Ba3LaAu4 [P4/mmm]
functional: MS1
density of states within about 0.4 eV of the Fermi level: 0.724 states/eV per atom

TiNb2Cu [P4mm], (110) surface, 4.6 Å film
functional: PBEsol+DMFT
largest lasting moment of a d shell in the paramagnet: 0.188 μB
largest instantaneous moment of a d shell: 1.787 μB
mass enhancement of the quasiparticles: 1.160